Simulation summary

NH2/NH-terminated amorphous Si3N4 (4.3 NH2/nm², 4.3 NH/nm²), reaction C6H4N3* + H2 → benzotriazole + H* at a full inhibitor layer of benzotriazole (bound by benzotriazole + NH2* → C6H4N3* + NH3; 3.4 per nm²), 1.16 nm² periodic slab, gas held at 10 Pa
functional: transition-state theory on optB88-vdW//r²SCAN+rVV10
remark: r2SCAN+rVV10 missed its lab check on layers' densities and losses; its edge-sharing tetrahedra may be unusually reactive; one patch of a glass that a learned potential made; the loss may only thin the layer; the slab has a lower form
common logarithm of the net per-site reaction rate in s⁻¹ at 150 °C, competition from other reactions ignored: -25.5
common logarithm of the net per-site reaction rate in s⁻¹ at 250 °C, competition from other reactions ignored: -20.2
common logarithm of the net per-site reaction rate in s⁻¹ at 350 °C, competition from other reactions ignored: -16.6
common logarithm of the net per-site reaction rate in s⁻¹ at 450 °C, competition from other reactions ignored: -14.0

amorphous Ta2O5 with 4.7 OH per nm², reaction OH* + BuPO3H2 → O2P(OH)Bu* + H2O (BuPO3H2 = butylphosphonic acid), 1.27 nm² cell, gas at 10 Pa
functional: transition-state theory on HSE06-D3(BJ)//r²SCAN+rVV10
remark: r2SCAN+rVV10 missed its lab check on sticking probabilities; a higher saddle may lie on the way; a lower path may exist; one patch of a glass that a learned potential made; the slab has a lower form; with estimated vibrations
common logarithm of the net per-site reaction rate in s⁻¹ at 150 °C, competition from other reactions ignored: 2.6
common logarithm of the net per-site reaction rate in s⁻¹ at 250 °C, competition from other reactions ignored: 4.3
common logarithm of the net per-site reaction rate in s⁻¹ at 350 °C, competition from other reactions ignored: 4.3
common logarithm of the net per-site reaction rate in s⁻¹ at 450 °C, competition from other reactions ignored: 4.2

OH-covered Cu2O(100) (5.6 bridging OH per nm²), a model for native Cu oxide, reaction MoO2Br2 → MoO2Br* + Br* (with one of the surface's OH pulled off it and onto the Mo), 1.43 nm² periodic slab, gas held at 10 Pa
functional: transition-state theory on optB88-vdW//r²SCAN+rVV10
remark: r2SCAN+rVV10 missed its lab check on sticking probabilities; an electron probably moves on adsorption; its electronic state is in doubt; the product can fall back, so it assumes a further step that takes 1 s
common logarithm of the net per-site reaction rate in s⁻¹ at 150 °C, competition from other reactions ignored: 4.1
common logarithm of the net per-site reaction rate in s⁻¹ at 250 °C, competition from other reactions ignored: 1.7
common logarithm of the net per-site reaction rate in s⁻¹ at 350 °C, competition from other reactions ignored: -0.7
common logarithm of the net per-site reaction rate in s⁻¹ at 450 °C, competition from other reactions ignored: -2.5

bare TiN(100), reaction [CHO2]* + MoO2Cl2 → Cl* + [CHO2]MoO2Cl* at a full inhibitor layer of HCOOH (bound by HCOOH → CHO2* + ½ H2; 5.6 per nm²), less one molecule per cell,, 1.78 nm² cell, gas at 10 Pa
functional: transition-state theory on r²SCAN+rVV10
remark: not checked against measurements; the product can fall back, so it assumes a further step that takes 1 s; with estimated vibrations
common logarithm of the net per-site reaction rate in s⁻¹ at 250 °C, competition from other reactions ignored: -7.4
common logarithm of the net per-site reaction rate in s⁻¹ at 400 °C, competition from other reactions ignored: -5.6
common logarithm of the net per-site reaction rate in s⁻¹ at 550 °C, competition from other reactions ignored: -5.1

amorphous HfO2 with 6.7 OH per nm², reaction OH* + BuNH2 → C4H10N* + H2O (BuNH2 = butylamine), 1.19 nm² cell, gas at 10 Pa
functional: transition-state theory on r²SCAN+rVV10
remark: this method missed its lab check on sticking probabilities; one patch of a glass that a learned potential made
common logarithm of the net per-site reaction rate in s⁻¹ at 150 °C, competition from other reactions ignored: -5.6
common logarithm of the net per-site reaction rate in s⁻¹ at 250 °C, competition from other reactions ignored: -1.9
common logarithm of the net per-site reaction rate in s⁻¹ at 350 °C, competition from other reactions ignored: -1.0
common logarithm of the net per-site reaction rate in s⁻¹ at 450 °C, competition from other reactions ignored: -0.5

bare ruthenium(0001), reaction EtI → I* + C2H5* (EtI = iodoethane), 1.01 nm² periodic slab, gas held at 10 Pa
functional: transition-state theory on r²SCAN+rVV10
remark: this method missed its lab check on sticking probabilities; with estimated vibrations
common logarithm of the net per-site reaction rate in s⁻¹ at 150 °C, competition from other reactions ignored: 4.3
common logarithm of the net per-site reaction rate in s⁻¹ at 250 °C, competition from other reactions ignored: 4.3
common logarithm of the net per-site reaction rate in s⁻¹ at 350 °C, competition from other reactions ignored: 4.2
common logarithm of the net per-site reaction rate in s⁻¹ at 450 °C, competition from other reactions ignored: 4.2

bare W(110), reaction Hf(NEtMe)4 → C12H31HfN4* + H* (by C-H scission; Hf(NEtMe)4 = tetrakis(ethylmethylamido)hafnium) at a full inhibitor layer of bis(dimethylamino)dimethylsilane (bound by SiMe2(NMe2)2 → SiC4H12N* + C2H6N*; 1.3 per nm²), 1.48 nm² cell, gas at 10 Pa
functional: transition-state theory on optB88-vdW//r²SCAN+rVV10
remark: not checked against measurements; a product has no bond to the surface, and might desorb; an unconfirmed saddle; assumes that the H is carried off; with estimated vibrations
common logarithm of the net per-site reaction rate in s⁻¹ at 150 °C, competition from other reactions ignored: -14.9
common logarithm of the net per-site reaction rate in s⁻¹ at 250 °C, competition from other reactions ignored: -13.5
common logarithm of the net per-site reaction rate in s⁻¹ at 350 °C, competition from other reactions ignored: -12.4

bare copper(111), reaction [C6H13S]* + HfCp(NMe2)3 → NMe2* + [C6H13S]Hf(C5H5)(NMe2)2 (HfCp(NMe2)3 = (cyclopentadienyl)tris(dimethylamido)hafnium) at a full inhibitor layer of hexanethiol (bound by HexSH → C6H13S* + ½ H2; 6.1 per nm²), less one molecule per cell,, 1.48 nm² periodic slab, gas held at 10 Pa
functional: transition-state theory on optB88-vdW//r²SCAN+rVV10
remark: not checked against measurements; a lower path may exist; a surface atom is drawn up, over an unknown barrier; an inhibitor lifts off the surface, over an unknown barrier; from a constrained structure, not a true saddle; the final products' energy is unknown; with estimated vibrations
common logarithm of the net per-site reaction rate in s⁻¹ at 150 °C, competition from other reactions ignored: -59.0
common logarithm of the net per-site reaction rate in s⁻¹ at 250 °C, competition from other reactions ignored: -48.2
common logarithm of the net per-site reaction rate in s⁻¹ at 350 °C, competition from other reactions ignored: -40.8

a-SiO2 (4.1 OH/nm²), reaction [C2H3O2]* + Mo(CO)6 → [C2H3O2]Mo(CO)5* + CO at a full inhibitor layer of acetic acid (bound by AcOH + OH* → C2H3O2* + H2O; 3.4 per nm²), 1.45 nm² periodic slab, gas held at 10 Pa
functional: transition-state theory on r²SCAN+rVV10
remark: not checked against measurements; from a constrained structure, not a true saddle; one patch of a glass that a learned potential made; the slab has a lower form; with estimated vibrations
common logarithm of the net per-site reaction rate in s⁻¹ at 150 °C, competition from other reactions ignored: -9.1
common logarithm of the net per-site reaction rate in s⁻¹ at 250 °C, competition from other reactions ignored: -7.4
common logarithm of the net per-site reaction rate in s⁻¹ at 350 °C, competition from other reactions ignored: -6.2

a-WO3 surface (4.1 OH nm⁻²) representing the native oxide of tungsten, reaction BuPO3H2 → O2P(OH)Bu* + H* (by O-H scission; BuPO3H2 = butylphosphonic acid), 1.46 nm² periodic slab, gas held at 10 Pa
functional: transition-state theory on ωB97M-V//r²SCAN+rVV10
remark: r2SCAN+rVV10 missed its lab check on sticking probabilities; a lower path may exist; one patch of a glass that a learned potential made; the product can fall back, so it assumes a further step that takes 1 s; the product is barely a minimum; with estimated vibrations
common logarithm of the net per-site reaction rate in s⁻¹ at 150 °C, competition from other reactions ignored: -7.4
common logarithm of the net per-site reaction rate in s⁻¹ at 250 °C, competition from other reactions ignored: -6.9
common logarithm of the net per-site reaction rate in s⁻¹ at 350 °C, competition from other reactions ignored: -8.4
common logarithm of the net per-site reaction rate in s⁻¹ at 450 °C, competition from other reactions ignored: -9.6

bare molybdenum(110), reaction Ru(tmm)(CO)3 → C7H5O3Ru* + H* (by C-H scission; Ru(tmm)(CO)3 = tricarbonyl(trimethylenemethane)ruthenium) at a full inhibitor layer of butanethiol (bound by BuSH → C4H9S* + ½ H2; 5.9 per nm²), 1.54 nm² periodic slab, gas held at 10 Pa
functional: transition-state theory on rev-vdW-DF2//r²SCAN+rVV10
remark: not checked against measurements; from a constrained structure, not a true saddle; the final products' energy is unknown; the inhibitors move aside, over an unknown barrier; with estimated vibrations
common logarithm of the net per-site reaction rate in s⁻¹ at 150 °C, competition from other reactions ignored: -43.4
common logarithm of the net per-site reaction rate in s⁻¹ at 250 °C, competition from other reactions ignored: -35.7
common logarithm of the net per-site reaction rate in s⁻¹ at 350 °C, competition from other reactions ignored: -30.4

amorphous Al2O3 with 7.2 OH per nm², reaction O-H* + MoCl5 → O-MoCl4* + HCl at a full inhibitor layer of dichlorodimethylsilane (bound by SiMe2Cl2 + H* → SiC2H6Cl* + HCl; 3.6 per nm²), 1.11 nm² cell, gas at 10 Pa
functional: transition-state theory on r²SCAN+rVV10
remark: not checked against measurements; from a constrained structure, not a true saddle; one patch of a glass that a learned potential made; the final products' energy is unknown; the slab has a lower form; with estimated vibrations
common logarithm of the net per-site reaction rate in s⁻¹ at 250 °C, competition from other reactions ignored: -43.6
common logarithm of the net per-site reaction rate in s⁻¹ at 400 °C, competition from other reactions ignored: -34.5
common logarithm of the net per-site reaction rate in s⁻¹ at 550 °C, competition from other reactions ignored: -28.6

silicon (100)-(2×1) surface in which every dimer carries one OH group and one hydrogen atom (OH always on the same side of the row), reaction O-H* + Ru(EtCp)2 → O-Ru(EtCp)* + EtCpH (Ru(EtCp)2 = bis(ethylcyclopentadienyl)ruthenium) at a full inhibitor layer of (dimethylamino)trimethylsilane (bound by SiMe3(NMe2) + H* → SiC3H9* + C2H7N; 3.4 per nm²), less one molecule per cell,, 1.18 nm² periodic slab, gas held at 10 Pa
functional: transition-state theory on HSE06-D3(BJ)//r²SCAN+rVV10
remark: not checked against measurements; a higher saddle may lie on the way; a spectator ligand has slipped on or left its metal; an unconfirmed saddle; the separated products may be too high; with estimated vibrations
common logarithm of the net per-site reaction rate in s⁻¹ at 150 °C, competition from other reactions ignored: -41.9
common logarithm of the net per-site reaction rate in s⁻¹ at 250 °C, competition from other reactions ignored: -34.6
common logarithm of the net per-site reaction rate in s⁻¹ at 350 °C, competition from other reactions ignored: -29.5

a-TiO2 (4.1 OH/nm²), reaction OH* + BuPO3H2 → O2P(OH)Bu* + H2O (BuPO3H2 = butylphosphonic acid), 1.46 nm² periodic slab, gas held at 10 Pa
functional: transition-state theory on optB88-vdW//r²SCAN+rVV10
remark: r2SCAN+rVV10 missed its lab check on sticking probabilities; an upper limit; no saddle was found; one patch of a glass that a learned potential made; other bonds change too; the path is probably at a poor site; with estimated vibrations
common logarithm of the net per-site reaction rate in s⁻¹ at 150 °C, competition from other reactions ignored: 4.3
common logarithm of the net per-site reaction rate in s⁻¹ at 250 °C, competition from other reactions ignored: 4.3
common logarithm of the net per-site reaction rate in s⁻¹ at 350 °C, competition from other reactions ignored: 4.3
common logarithm of the net per-site reaction rate in s⁻¹ at 450 °C, competition from other reactions ignored: 4.2

native cobalt oxide, modelled as wurtzite CoO(0001) with 5.7 bridging OH/nm², reaction Ru(tmm)(CO)3 → C7H5O3Ru* + H* (by C-H scission; Ru(tmm)(CO)3 = tricarbonyl(trimethylenemethane)ruthenium) at a full inhibitor layer of acetic acid (bound by AcOH + OH* → C2H3O2* + H2O; 5.7 per nm²), 1.40 nm² periodic slab, gas held at 10 Pa
functional: transition-state theory on optB88-vdW//r²SCAN+rVV10
remark: not checked against measurements; from a constrained structure, not a true saddle; the final products' energy is unknown; this method nearly closes the oxide's gap; with estimated vibrations
common logarithm of the net per-site reaction rate in s⁻¹ at 150 °C, competition from other reactions ignored: -33.6
common logarithm of the net per-site reaction rate in s⁻¹ at 250 °C, competition from other reactions ignored: -27.3
common logarithm of the net per-site reaction rate in s⁻¹ at 350 °C, competition from other reactions ignored: -23.0

hydroxylated monoclinic ZrO2(-111), with 4.5 bridging OH per nm², reaction Hf(MeCp)2Me2 → Hf(MeCp)2Me* + Me* (Hf(MeCp)2Me2 = dimethylbis(methylcyclopentadienyl)hafnium), 1.33 nm² cell, gas at 10 Pa
functional: transition-state theory on ωB97M-V//r²SCAN+rVV10
remark: r2SCAN+rVV10 missed its lab check on sticking probabilities; the product can fall back, so it assumes a further step that takes 1 s; with estimated vibrations
common logarithm of the net per-site reaction rate in s⁻¹ at 150 °C, competition from other reactions ignored: 1.9
common logarithm of the net per-site reaction rate in s⁻¹ at 250 °C, competition from other reactions ignored: -1.2
common logarithm of the net per-site reaction rate in s⁻¹ at 350 °C, competition from other reactions ignored: -3.4
common logarithm of the net per-site reaction rate in s⁻¹ at 450 °C, competition from other reactions ignored: -5.0